First-principles data

trigonal NbWSiC3 (space group P3m1) was studied in r2SCAN+rVV10, where its average DOS within approximately ±0.2 eV of the Fermi level equals 0.397 states/eV per atom.
tetragonal NbSn2 (space group I4/mcm) was studied in DFT (LDA), where its average DOS within approximately ±0.2 eV of the Fermi level equals 0.662 states/eV per atom.
Within SCAN+rVV10, BaPtAu4 (space group Cmmm) (at 2 GPa) is found to have an average DOS within approximately ±0.2 eV of the Fermi level of 0.269 states/eV per atom.
Within DFT-HSE06, tetragonal TiV4Mo3 (space group P4/mmm) is found to have an average DOS within approximately ±0.2 eV of the Fermi level of 0.984 states/eV per atom.
hexagonal BaLaGa4 (space group P6/mmm) was studied in DFT-HSE06, where its average DOS within approximately ±0.2 eV of the Fermi level equals 0.282 states/eV per atom, its G_Hill equals 42.59 GPa, its E_VRH equals 101.1 GPa, its elastic tensor component C11 equals 131.7 GPa, its elastic tensor component C12 equals 25.21 GPa and its elastic tensor component C13 equals 21.96 GPa.
Within DFT-HSE06, Zr6PtCu (space group Pm-3) is found to have an average DOS within approximately ±0.2 eV of the Fermi level of 0.691 states/eV per atom.
Within vdW-DF-cx, Au4Zn2Al (space group I4/mmm) (remark: doubtful: it relaxed to a cell whose proportions differ from the given one's by over 8%) is found to have an average DOS within approximately ±0.2 eV of the Fermi level of 0.295 states/eV per atom.
hexagonal HfAuAl (space group P-6m2) was studied in SCAN, where its average DOS within approximately ±0.2 eV of the Fermi level equals 0.465 states/eV per atom and its mean Fermi speed equals 5.348 10⁵ m/s.
tetragonal Ta2W2Mo (space group I4mm) was studied in DFT-HSE06, where its average DOS within approximately ±0.2 eV of the Fermi level equals 0.462 states/eV per atom.
Within DFT-r2SCAN, RhGa (space group Pm-3m) (on the lattice of CoGa) is found to have an average DOS within approximately ±0.2 eV of the Fermi level of 0.276 states/eV per atom and a mean Fermi speed of 5.884 10⁵ m/s.
γ-SrRh2As2 was studied in AM05, where its average DOS within approximately ±0.2 eV of the Fermi level equals 0.621 states/eV per atom.
Within DFT-r2SCAN, B2 PdIn (biaxially strained by -2% in the (111) plane) is found to have an average DOS within approximately ±0.2 eV of the Fermi level of 0.303 states/eV per atom, a mean Fermi speed of 11.42 10⁵ m/s, an E(ε) − E(0) of 9.524 meV atom⁻¹ and an average in-plane normal stress (+ tensile, − compressive) of -4.689 GPa.
Within HSE06+D3(BJ), HfSeTe (space group P3m1) (at 1.5 GPa) is found to have an average DOS within approximately ±0.2 eV of the Fermi level of 0.160 states/eV per atom.
Within DFT-HSE06, TaRuNiCu (space group Pmmm) (-2.4% biaxial strain in the (001) plane) is found to have an average DOS within approximately ±0.2 eV of the Fermi level of 0.111 states/eV per atom, an E(ε) − E(0) of 22.95 meV atom⁻¹ and an average in-plane normal stress (+ tensile, − compressive) of -12.06 GPa.
tetragonal BaZnGa2Al (space group I-4m2) was studied in DFT-PBEsol, where its average DOS within approximately ±0.2 eV of the Fermi level equals 0.325 states/eV per atom, its G_Hill equals 41.23 GPa, its E_VRH equals 99.86 GPa, its elastic tensor component C11 equals 106.8 GPa, its elastic tensor component C12 equals 22.74 GPa and its elastic tensor component C13 equals 41.60 GPa.
Within DFT-PBEsol, V2Pd (space group P4/nmm) (at 2 GPa) is found to have an average DOS within approximately ±0.2 eV of the Fermi level of 0.877 states/eV per atom.